Calculated properties

With r2SCAN+rVV10, we obtain for Si-doped polar orthorhombic ZrO$_2$ (Pca2₁) with Si on 6.25% of cation sites ((001) film at -1% biaxial strain, one quasi-random Zr30Si2O64 cell, uniform polarization reversal with the polar and spacer layers swapping roles) (remark: this method missed its lab check; real films switch at far lower fields) an intrinsic coercive field from the path's steepest slope (forward) of 12.0 MV/cm and an intrinsic coercive field from the path's steepest slope (backward) of 12.4 MV/cm.

With PBEsol, we obtain for polar orthorhombic (Pca21) HfO2 with Al on 6.25% of the cation sites and Nb on 6.25% of the cation sites (stress-free, one quasi-random Hf28Al2Nb2O64 cell, uniform polarization reversal with the polar and spacer layers swapping roles) (remark: the same calculation in r2SCAN+rVV10 missed its lab check; real films switch at far lower fields) an intrinsic coercive field from the path's steepest slope (forward) of 11.2 MV/cm and an intrinsic coercive field from the path's steepest slope (backward) of 11.1 MV/cm.

Calculations on polar orthorhombic (Pca21) Hf0.5Zr0.5O2 with Y on 6.25% of the cation sites and compensating vacancies on 1.56% of the O sites ((001) film at -3% biaxial strain, one quasi-random Hf15Zr15Y2O63 cell, uniform polarization reversal with oxygen crossing the cation planes, through Pbcm) with PBEsol (remark: the same calculation in r2SCAN+rVV10 missed its lab check; real films switch at far lower fields) yield an intrinsic coercive field from the path's steepest slope (forward) of 17.9 MV/cm and an intrinsic coercive field from the path's steepest slope (backward) of 16.4 MV/cm.

With r2SCAN, we obtain for polar orthorhombic (Pca21) ZrO2 with Sr on 3.12% of the cation sites and compensating vacancies on 1.56% of the O sites ((111) film at +3% biaxial strain, one quasi-random Zr31SrO63 cell, uniform polarization reversal with the polar and spacer layers swapping roles) (remark: the same calculation in r2SCAN+rVV10 missed its lab check; real films switch at far lower fields) an intrinsic coercive field from the path's steepest slope (forward) of 6.3 MV/cm and an intrinsic coercive field from the path's steepest slope (backward) of 3.8 MV/cm.